Computed values

PBEsol predicts that CsRbIn$_{2}$Te$_{4}$ (space group C2, no. 5) has a lattice parameter along the a axis of 8.949 Å, a length of lattice vector b of 12.01 Å and a cell parameter along the c axis of 7.132 Å.